Simulation summary

Ta3Nb2Te4 in Cm; MS1 (remark: doubtful: it includes the strain energy of another functional's geometry); energy of mixing from Nb5Te4 and Ta5Te4 in the I4/m structure: 16.52 meV/atom